{"formula": "V2Ti2C3", "sg": "C2/m, #12", "xc": "r2SCAN meta-GGA", "formation energy [eV per atom]": -0.87}
{"formula": "Al5Ni2Pt2Ru", "sg": "P4mm, #99", "xc": "r2SCAN meta-GGA", "density of states within about 0.2 eV of the Fermi level [states/eV per atom]": 0.357}
{"formula": "Co5MoTi6", "sg": "Immm, #71", "xc": "EAM (force field)", "volume [Å³ per atom]": 14.7}
{"formula": "PdTe2", "sg": "P-3m1", "case": "N substituting for Te, 1 in 18", "xc": "DFT-LDA", "remark": "doubtful: it includes the strain energy of another functional's geometry", "substitution energy [eV]": 3.34}
{"formula": "CuCo3TaTi", "sg": "R3m, #160", "case": "Zr substitutional on Ti, 1 in every 4 substituted", "xc": "DFT (PBEsol)", "substitution energy [eV]": 0.02}
{"formula": "Ga4TeSeS2", "sg": "Pm, #6", "case": "two-dimensional crystal, 1L nanosheet", "xc": "HSE06+D3", "remark": "doubtful", "electron affinity [eV]": 3.47}
{"formula": "Mo2V12SiGe", "sg": "Fm-3, #202", "xc": "HSE06 hybrid DFT", "remark": "doubtful: it includes the strain energy of another functional's geometry", "formation energy [eV per atom]": -0.24}
{"formula": "Ta2Hf3S5Se5", "sg": "P3m1, #156", "case": "neutral Hf vacancy defect (next to 3 S and 3 Se), 45-atom host supercell", "xc": "OFR2", "density of states within about 0.4 eV of the Fermi level [states/eV per atom]": 0.372}
{"formula": "Al2CrMnB2", "sg": "C2/m, #12", "xc": "HSE06 hybrid DFT", "formation energy [eV per atom]": 0.07}
{"formula": "TiSe2", "sg": "C2/m", "case": "Nb substituting for Ti, 1 in 12", "xc": "r2SCAN+D3(BJ)-ATM", "density of states within about 0.4 eV of the Fermi level [states/eV per atom]": 0.344}
{"formula": "Ni6LaSi4", "sg": "P-6m2, #187", "case": "Ga substitutional on Si (9-fold site), 1 in every 12 substituted", "xc": "HSE06 hybrid DFT", "density of states within about 0.4 eV of the Fermi level [states/eV per atom]": 0.410}
{"formula": "CoTaZrSi2", "sg": "I-4m2, #119", "case": "(100) face, 5.7 Å thick film", "xc": "DFT (PBEsol)", "work function [eV]": 4.30}
{"formula": "Zn2Pd3Pt2", "case": "(100) slab, thickness ≈ 13 Å, indices referred to the ordered cell, Ni substituted for the outermost Pd", "xc": "HSE06 hybrid DFT", "density of states within about 0.2 eV of the Fermi level [states/eV per atom]": 0.306, "spin polarisation near the Fermi level [%]": -7.94, "largest spin moment on one atom [μB]": 1.005}
{"formula": "SnCd2GeAs4", "sg": "I-4, #82", "case": "(100) face, 12.0 Å thick film", "xc": "DFT (PBEsol)", "surface energy [J/m²]": 0.61}
{"formula": "alpha-vanadium pentoxide", "case": "Te substitutional on vanadium, 1 in every 8 substituted", "xc": "r2SCAN meta-GGA", "remark": "doubtful", "lattice constant a [Å]": 3.613, "lattice constant b [Å]": 11.64, "lattice constant c [Å]": 4.204, "change in volume per atom [%]": -0.852}
{"formula": "uranium diarsenide (UAs2)", "sg": "Pnma, #62", "case": "(010) face, 7.6 Å thick film", "xc": "DFT-LDA", "density of states within about 0.2 eV of the Fermi level [states/eV per atom]": 2.370, "spin polarisation near the Fermi level [%]": 93.95, "largest spin moment on one atom [μB]": 1.849}